Calculated properties

[r2SCAN meta-GGA] (1 0 0) Ti2FeRu2Rh3B2 surface [#55]: surface energy = 2.59 J/m²
[r²SCAN+rVV10] (2 1 1) CuInSnS4 surface [#91]: surface energy = 0.67 J/m²
[r2SCAN meta-GGA] Co2MnGa [#123]: net moment = 1.11 μB per atom [experiment: Co2MnGa (cubic Heusler, Fm-3m): saturation moment per atom = 1.01 μB]
[r2SCAN meta-GGA] Y2MgS4 [Pnma]: density = 3.17 g/cm³, energy above competing phases = 23 meV/atom, cohesive energy = 5.29 eV/atom [experiment: density = 3.64 g/cm³ (α, Yb3S4 type, low-temperature modification, X-ray)]
[r2SCAN meta-GGA] chalcopyrite MgSnAs2 [I-42d]: density = 4.40 g/cm³, energy above competing phases = -40 meV/atom, cohesive energy = 3.09 eV/atom
[r²SCAN+rVV10] HgAu2GeTe3S [#8]: net moment = 0.00 μB per atom
[r²SCAN+rVV10] Y3CoO6 [#36]: bulk modulus = 147 GPa
[r2SCAN meta-GGA] Rb2HgSnTe4 [I-42m], (301) surface: surface energy = 0.25 J/m²
[r2SCAN meta-GGA] chalcopyrite InGaP2 [I-42d]: density = 4.48 g/cm³, energy above competing phases = 12 meV/atom, cohesive energy = 3.44 eV/atom
[DD-RSH-CAM with spin-orbit coupling] AlAsO3 [R-3]: calculated excess of the least direct gap over the band gap by DD-RSH-CAM = 0.70 eV
[r2SCAN meta-GGA] (1 -1 0) Ni5(PO4)4 surface [#2]: surface energy = 0.43 J/m²
[r2SCAN meta-GGA] KNa2BN2 [#139]: energy of formation = -0.66 eV per atom
[HSE06 hybrid DFT] Mg8Hg3PdS12 [#1]: calculated band gap = 1.56 eV
[r2SCAN meta-GGA] (1 5 1) TbSnGe surface [#63]: surface energy = 0.90 J/m²
[r²SCAN+rVV10] (10-14) BaGdO2 surface [#166]: surface energy = 0.85 J/m²
[HSE06 hybrid DFT] Pt3VC32S16F48 [#2]: calculated band gap with spin-orbit coupling = 0.88 eV